{"compound": "Ca2 Ge2 Se1 Te3", "space_group": "Pm", "method": "GLLB-SC", "CBM effective mass [m₀]": 0.25}